| Formula | Space group | Case | Theory | Remark | Result |
|---|---|---|---|---|---|
| Cl at the (530)[001] Σ17 symmetric tilt GB in bcc W | - | solute in its most stable interstitial site, area per solute 0.88 nm² | r2SCAN meta-GGA | this method missed its lab check | dopant or impurity segregation energy, bulk W substitutional site as zero (negative if trapped) -2.57 eV |
| wurtzite AlN | - | complex of a H interstitial and Al-site Hf, charge +1, spin 1/2, about Cs symmetry, nucleus: N with 4 Al at 1.89 to 1.90 Å, 2.29 Å from the atom with the most spin | r2SCAN on HSE06 geometries | this charge is never the stable one | quadrupolar coupling constant C$_Q$ for nitrogen-14 -0.10 MHz; net unpaired spin inside the atomic Voronoi polyhedron 0.068 electrons |
| zinc blende BP | F$\bar{4}$3m, #216 | P-site Br | HSE06 hybrid DFT | unreliable, as a larger cell changes the relaxation energy greatly | relaxation energy for electron capture in charge state +2 0.16 eV; average vibrational quantum for electron capture by a centre of charge +2 69 meV |
| α-quartz SiO2 | P3221 | Re on Si's site, charge 0, spin 1/2, about C2 symmetry, nucleus: Re with 4 O at 1.86 to 1.89 Å, part of the defect and with the most spin | HSE06 hybrid DFT | transition-metal guests' couplings missed their lab check; the orbital term is left out, and may be large | anisotropic ¹⁸⁷Re hyperfine constant b (A∥ = a + 2b) -226 MHz |
| a shorted capacitor of wurtzite Al0.86B0.14N (0001) between Al(111) electrodes | - | 8 cation planes thick, ordered alloy with zigzag chains of the rarer cation, fcc Al strained to fit the film, abrupt single-domain model | RPBE on r2SCAN+rVV10 geometries | not checked against measurements; the electrode is strained by up to 5.2%; an electrode reconstructed | out-of-plane electric field in the film (negative when opposite to the polarization) 0.2 MV/cm |
| amorphous gallium zinc oxide with an atomic Ga:Zn ratio of 2:1 | - | Zn atom (bonded to 4 O; to 5 O without the defect; 2.71 Å from the defect) at an O vacancy (charge +2; the missing O was bonded to 2 Ga and 2 Zn; nearest metals Ga at 2.1 Å, Ga at 2.3 Å, Zn at 2.4 Å, Zn at 2.7 Å and Ga at 3.6 Å) | LAK on r2SCAN geometries | such values missed their lab check; a learned potential made the glass | ⁶⁷Zn quadrupole coupling constant (C_Q) 21.0 MHz |
| 2D SnGeSeTe sheet with the SnS prototype structure, Ge and Se on the upper face and Sn and Te on the lower face | - | lowest form kept from a search in a 2×2 cell, on the polar form's lattice, space group Cmm2 | r2SCAN+rVV10 | not checked against measurements; the gap closes away from the polar form, so it's sensitive to the k-mesh; only roughly relaxed, and may have returned to the polar or another known form | energy relative to the polar phase 48.00 meV per 4-atom cell |
| C substituting for Si at the coincidence interface of Si-terminated NiSi2(111) with Ta-terminated WC-type TaN(0001) | - | one solute atom per 0.88 nm², matched at 7:12 surface cells, rotated by 10.9°, TaN strained by -1% and -1% | r2SCAN meta-GGA | this method missed its lab check; an idealized interface, with no sites tried inside the TaN; the host has moments that may be an artifact; the conductor would break within itself first | solute-induced change in the work of separation per solute atom in the Rice-Wang model, solute on the TaN side after fracture (negative = embrittling) -1.04 eV; change in work of separation per unit area, solute on the TaN fracture surface -0.19 J/m^2 |
| polar orthorhombic (Pca21) HfO$_2$ with Y on 6.25% of the cation sites and compensating vacancies on 1.56% of the O sites | - | lattice-matched to the polar phase's (001) plane under -3% biaxial strain, own minimum-energy orientation, cation disorder from a single Hf$_{30}$Y$_2$O$_{63}$ SQS | DFT (PBEsol) | not checked against measurements | energy above the polar Pca2_1 film -60.3 meV per formula unit |
| first intermediate in the cleavage of the Hf–O bond of the HfO$_2$ cluster model Hf(OH)$_3$-OHf(OH)$_3$ by H$_3$PO$_4$ in aqueous solution | - | 1 further explicit water, etchant at 1 mol/L, a path on which the metal first binds the new group; at this point: with the bond whole and a new group other than water on the metal | ωB97M-V/SMD//B3LYP-D4 | - | Hf-O Wiberg bond order (bond to the leaving group) 0.93; IAO atomic charge at the Hf centre 1.81 e; q$_{IAO}$(leaving O) -0.84 e |
| fluorine-on-oxygen substitutional defect in InGaZnO$_4$ (amorphous, low density, 5.53 g/cm³) | - | O site, original bond lengths 1.90 Å (Ga), 2.02 Å (Zn), 2.11 Å (In), 2.12 Å (Zn) | HISS | a learned potential made the glass; not checked against measurements; one site in one model; it settled at another place or with other bonds | Fermi level, counted upwards from the conduction band minimum, at which the ion takes two electrons and parts into a neutral O vacancy and a distant ion (charge +1) 0.11 eV |
| amorphous SiO2 with one OH group to six Si (modelled as Si36O75H6) | - | reaction Si-OH + H2S → Si-SH + H2O of one molecule with one Si-OH bond, at the bond with the lowest transition state found | rev-vdW-DF2 on r2SCAN+rVV10 geometries | barely checked against measurements; the glass is a bond-switching model; probably about 0.2 eV too low, to judge by coupled cluster on molecules | E$_{TS}$ − E(lowest state of the molecule beside the bond) 1.53 eV |
| AlHCl$_2$ adsorbed on the Al-terminated Ni$_2$Al$_3$(10$\bar{1}$1) surface | - | - | detailed balance with unit sticking on rev-vdW-DF2 | this method missed its lab check on binding energies | log10 of the desorption rate constant in s⁻¹ at 200 °C -7.8; log10 of the desorption rate constant in s⁻¹ at 300 °C -3.5; log10 of the desorption rate constant in s⁻¹ at 400 °C -0.6 |
| α-Al$_2$O$_3$ | R$\bar{3}$c, #167 | complex of a Cu interstitial and Al-site La, charge +3, spin 1, about C1 symmetry, nucleus: Cu with 6 O at 1.87 to 1.93 Å and 1 Al at 2.27 Å, part of the defect and with the most spin | PBEsol on HSE06 geometries | not checked against measurements | nuclear quadrupole coupling constant e²qQ/h of ⁶³Cu 11.9 MHz |
| adatom-reconstructed clean Si(111)-2×2 | - | reaction Al(CH3)3(g) → Al(CH3)2* + CH3* (dissociative adsorption; Al(CH3)2 goes to the Si rest atom and CH3 to the Si adatom) at an adatom and the nearest rest atom (bare Si and bare Si), 1.54 nm² surface cell | transition-state theory on rev-vdW-DF2//r2SCAN+rVV10 | r2SCAN+rVV10 missed its lab check on barriers | lg(k/s⁻¹), adsorbed state → TS, at 400 °C 10.9; lg(k/s⁻¹), adsorbed state → TS, at 600 °C 11.3; lg(k/s⁻¹), adsorbed state → TS, at 800 °C 11.6; lg(k/s⁻¹), adsorbed state → TS, at 1000 °C 11.8 |
| gas-phase dissociation W(C2Me2)(CO)5 → W(CO)5 + MeC≡CMe | - | C2Me2: 2-butyne | ωB97M-V//ωB97X-D3(BJ) | not checked against measurements | energy required to break the bond at T = 0 K 1.39 eV |
| MoSi$_2$ | I4/mmm, #139 | Mo vacancy | DFT (PBEsol) | the same calculation in r2SCAN missed its lab check on diffusion in compounds; uses lower magnetic states in which it wasn't relaxed; may not be converged with the cell's size | defect formation energy (effective), E$_f$^eff, for the on-stoichiometry crystal at 300 °C 2.37 eV |
| the reaction AlCpCl* → AlCl* + (Cp)* on Al/Cu-terminated η2-CuAl(001) (axes b < c < a) | - | - | rev-vdW-DF2 | this method missed its lab check | activation energy (E$_a$) relative to the adsorbed reactant state 0.31 eV |
| TiSi$_2$ | Cmcm, #63 | Mg diffusion via vacancies, on the Si site, paired with a V_Si, axes a < c < b | r2SCAN meta-GGA | not checked against measurements | impurity–vacancy binding energy (positive if attractive) -0.09 eV |
| N adatom on a freestanding 1T-phase PtS$_2$ monolayer | - | - | dielectric-dependent range-separated hybrid r2SCAN | the same atoms are lower as another defect; such values missed their lab check | charge-state transition level (+/0) referenced to the VBM 0.47 eV; charge-state transition level (+/0) under the CBM 2.69 eV; (+1/0) charge transition level relative to the vacuum level -6.79 eV; charge-state transition level (0/-) referenced to the VBM 1.82 eV; charge-state transition level (0/-) under the CBM 1.34 eV; (0/-1) charge transition level relative to the vacuum level -5.44 eV |
| reaction ZrCp2Cl2(g) + 2 SiH3CH3(g) → ZrSi2(s) + 2 CpH(g) + 2 CH4(g) + 2 HCl(g) | - | - | RPBE//rev-vdW-DF2 | this method missed its lab check, putting depositions too far uphill | ΔE$_{el}$ for the reaction 2.18 eV; Gibbs reaction energy at 200 °C, all gases at 1 bar each 0.45 eV; Gibbs reaction energy at 300 °C, all gases at 1 bar each 0.08 eV; Gibbs reaction energy at 400 °C, all gases at 1 bar each -0.29 eV |
| amorphous Ga-Zn oxide (Ga:Zn = 5:1) | - | O atom (bonded to 3 Ga; 1.81 Å from the defect) at an O vacancy (charge 0; the missing O was bonded to 3 Ga; nearest metals Ga at 1.5 Å, Ga at 1.5 Å, Ga at 2.0 Å, Ga at 3.2 Å and Zn at 3.3 Å) | r2SCAN meta-GGA | such values missed their lab check; a learned potential made the glass | ¹⁷O quadrupolar coupling constant C_Q -5.51 MHz; EFG asymmetry parameter η 0.83 |
| a-HfO$_2$-coated a-InGaZnO$_4$ | - | Hf atom (bonded to 7 O at 1.99 to 2.43 Å; 4.0 Å from the defect's centre; 0.4 Å into the amorphous HfO2 from the interface) at a Ga vacancy with added 2 H (charge +2; spin moment 1 μB; 2.3 Å into the amorphous InGaZnO4 from the interface) in a stack | HSE06 hybrid DFT | one small model of the interface; includes a wider rearrangement of the stack; atoms move off their sites | ground-state Hf partial charge from intrinsic atomic orbitals 1.58 e |
| c-In$_2$O$_3$ | - | N interstitial, charge +2, spin 1/2, about C1 symmetry, nucleus: In with 5 O at 2.11 to 2.16 Å, 3.28 Å from the atom with the most spin | HSE06 hybrid DFT | - | ¹¹⁵In nuclear quadrupole coupling constant 241 MHz; EFG asymmetry parameter η 0.29; net unpaired spin inside the atomic Voronoi polyhedron 0.005 electrons; s-orbital spin population in the atom's PAW sphere 0.002 electrons; l = 1 component of the spin population in the atom's PAW sphere 0.001 electrons; integrated d spin density inside the atomic PAW sphere 0.001 electrons |
| 4H-SiC | P6$_3$mc, #186 | complex of Si-site Mg and Si-site B, both defects at cubic (k) sites of the Si sublattice, net magnetic moment 2 μB when the charge is +1 and 3 μB when it is 0 | HSE06 hybrid DFT | the spin is unsure | charge-state transition level (+/0) referenced to the VBM 0.32 eV; charge-state transition level (+/0) under the CBM 2.82 eV |
| amorphous Ga2O3 | - | 14 O atoms (those within 4 Å of the defect) at an O vacancy holding one H (charge +1; as H on metal; the missing O was bonded to 3 Ga; nearest metals Ga at 2.0 Å, Ga at 2.0 Å, Ga at 2.2 Å, Ga at 3.1 Å and Ga at 3.3 Å) | r2SCAN meta-GGA | not checked against measurements; a learned potential made the glass; without the cell's charged background, about 0.2 eV higher per unit of positive charge | mean initial-state ΔE$_B$(O 1s) relative to the same atoms with no defect 0.30 eV |
| amorphous indium zinc oxide with an atomic In:Zn ratio of 1:3 | - | Zn atom (neighbours O at 1.94, 1.98 and 1.99 Å; H at 1.64 Å; nearest metal Zn at 2.80 Å; 1.64 Å from the defect) at an O vacancy holding one H (charge -1; as H on metal; the missing O was bonded to 1 In and 3 Zn; nearest metals Zn at 1.9 Å, Zn at 2.0 Å, Zn at 2.1 Å, In at 2.2 Å and Zn at 3.1 Å) | HSE06 on r2SCAN geometries | such values missed their lab check; a learned potential made the glass; it may ionize in a larger cell; metals trap two of the electrons, and in HSE06 such forms are almost never as stable as charge +1 | ⁶⁷Zn quadrupole coupling constant (C_Q) -16.0 MHz; EFG asymmetry parameter η 0.15 |
| bare (001) surface of monoclinic HfO$_2$ | - | surface Hf atom (bonded to 5 O, and to F and C of the adsorbate; 1.4 Å below the adsorbate-free surface's top heavy atom) beside reacted hexafluorobutadiene (split into C4F4 (on Hf and O) and 2 × F (on Hf)), at a coverage of 0.95/nm² | PBEsol ΔSCF on r2SCAN+rVV10 geometries | its lab check passed, but had no case like this; the surface is metastable, as it has a lower form; its calibration, in a metal, may not carry over; other products may be lower; less sure for a transition metal in a compound | E$_B$(Hf 4f7/2) (adsorbate-free surface E$_{vac}$ = 0, calibrated to one experimental line) 22.02 eV |
| C | Fd$\bar{3}$m, #227 | complex of a substitutional Be atom and a substitutional Be atom, lowest formation energy configuration for each q | HSE06 hybrid DFT | - | relaxation volume ΔV$_{rel}$ of the 0 charge state 5.9 Å3; rate of change of formation energy with (001) in-plane biaxial tensile strain at charge 0 -303 meV/%; strain sensitivity of the defect formation energy under [110] uniaxial tensile stress, signed minimum over orientations (q = 0) -230 meV/%; strain derivative of the defect formation energy for uniaxial stress along [110] (tensile strain positive), charge state 0, maximum over defect orientations -70 meV/% |
| rhombohedral perovskite LaAlO$_3$ | - | S diffusing interstitially, path: the lowest for long-range travel along one line, charge +2 | HSE06 hybrid DFT | an unconfirmed saddle; not checked against measurements | migration energy barrier 1.92 eV |
| initially bare cubic TaN(100), then modified (added F: 5.2 per nm²) | - | recoil ejection of F from the surface, outermost F atom with 1 F-Ta bond to the surface, 6.21 eV recoil along the outward surface normal, 0.77 nm² cell, 0 K, single trajectory | r2SCAN molecular dynamics | the fragment may still share charge with the slab where its flight was stopped | potential energy change at 7.09 fs 1.45 eV; potential energy change at 15.59 fs 3.10 eV; potential energy change at 24.29 fs 4.04 eV; potential energy change at 36.88 fs 4.61 eV; potential energy change at 51.23 fs 4.87 eV |
| monoclinic ZrO$_2$ | P2$_1$/c, #14 | complex of Zr-site Ta and O-site Cl, charge -1, spin 1/2, on the O site with 3 Zr at a mean 2.09 Å, about C1 symmetry, nucleus: Cl with 1 Ta at 2.39 Å, 2 Zr at 2.45 to 2.60 Å and 3 O at 2.62 to 2.73 Å, part of the defect, 2.39 Å from the atom with the most spin | r2SCAN on HSE06 geometries | this charge is never the stable one; the sign means little, as η is near 1 | eQV_zz/h for ³⁵Cl 11.8 MHz |